DFT results

r2SCAN meta-GGA run on ZnTe (P63/mmc) finished: electronic density of states near the Fermi level (within about 0.2 eV) = 0.267 states/eV per atom, ⟨vF⟩ = 4.965 10⁵ m/s
BEEF-vdW run on trigonal NbSn2S4Se2 (#156), on the lattice of NbMo2S4Se2 finished: electronic density of states near the Fermi level (within about 0.2 eV) = 0.469 states/eV per atom
BEEF-vdW run on BaSrMg2Si2 (P4mm), -3.6% uniaxial strain along [100] finished: electronic density of states near the Fermi level (within about 0.2 eV) = 0.087 states/eV per atom, energy relative to the unstrained structure = 8.657 meV per atom, uniaxial normal stress (compression negative) = -2.857 GPa
rev-vdW-DF2 run on trigonal Sn3Se4Te2 (#156), at 3 GPa finished: electronic density of states near the Fermi level (within about 0.2 eV) = 0.449 states/eV per atom
r2SCAN+rVV10 run on monoclinic zirconium tritelluride (#11) finished: electronic density of states near the Fermi level (within about 0.2 eV) = 0.303 states/eV per atom
r2SCAN+SOC run on hexagonal YOs3B2 (#191) finished: electronic density of states near the Fermi level (within about 0.2 eV) = 0.537 states/eV per atom
r2SCAN meta-GGA run on cubic Ti7Te (#225), at 6 GPa finished: electronic density of states near the Fermi level (within about 0.2 eV) = 1.217 states/eV per atom
r2SCAN+SOC run on tetragonal neptunium diselenide (#129) finished: electronic density of states near the Fermi level (within about 0.2 eV) = 0.545 states/eV per atom, largest local spin magnetic moment μ_spin = 3.692 Bohr magnetons, maximum absolute site-resolved orbital moment m_orb = 1.432 Bohr magnetons